Calculated properties

MgLaY (space group I4mm) (+2.25% shear strain between [110] and [001]) was studied in PET-MAD-S 1.6 (machine-learned potential) (remark: without LO-TO splitting), where its highest zone-center phonon equals 215 cm⁻¹.
Within HSE, Na₂PbGeSe₄ (space group Cm, monoclinic) (+2.25% biaxial strain in the (010) plane) is found to have a lattice constant a of 7.775 Å, a lattice constant b of 10.04 Å, a lattice constant c of 6.404 Å, a density of 5.130 g/cm³, a mean distance to the nearest neighbour of 2.580 Å and a shortest distance from Ge to its first shell of neighbours of 2.358 Å.
LaCoP (lanthanum cobalt phosphide) (space group I4₁md, tetragonal) (-1.6% biaxial strain in the (001) plane) was studied in DFT-LDA, where its volume equals 17.7 Å³ per atom.
Within GGA-PBEsol, CsKNa₂S₂ (cesium potassium sodium sulfide) (space group P4mm, tetragonal) is found to have an electron effective mass of 0.29 electron masses.
intermetallic CaLaZn₄ (space group F4̄3m, cubic) was studied in HSE, where its density of states within about 0.2 eV of the Fermi level equals 0.385 states/eV per atom.
Within GGA-PBEsol, InGaAlN₃ (indium gallium aluminum nitride) (space group Cm, monoclinic) is found to have a shear modulus (Hill average) of 88.19 GPa, a Young's modulus (Hill average) of 226.2 GPa, a Poisson's ratio (Hill average) of 0.282, a Vickers hardness (empirical estimate) of 13.32 GPa and a longitudinal speed of sound in a polycrystal of 7.124 km/s.
Within vdW-DF3-opt1, L12 niobium trialuminide is found to have a volume of 15.9 Å³ per atom.
intermetallic Nb₂PtCu (space group C2/m, monoclinic) was studied in PBEsol+DMFT, where its theoretical band gap equals 0.00 eV.